DFT results

formula & case & theory & remark & surface energy referenced to the bulk and molecular H$_{2}$ [J/m²] \\
\hline
diamond-cubic germanium & (111) slab, film thickness: 9.8 Å, termination: H & PET-OMat-S (machine-learned potential) & - & 0.223 \\
2H-SiGe & (11-20) slab, film thickness: 9.9 Å, termination: H & r2SCAN & doubtful: it includes the strain energy of another functional's geometry & 0.254 \\